First-principles data

Compound; Symmetry; Case; Functional; Total net spin on hafnium atoms [electrons]; Total net spin on oxygen atoms [electrons]; Total net spin on strontium atoms [electrons]
monoclinic HfO2; P21/c; Sr on Hf's site next to a vacancy of O, charge -1, spin 1/2, on the O site with 3 Hf at a mean 2.08 Å, about C1 symmetry; r²SCAN on HSE06 geometries; 0.53; 0.31; 0.16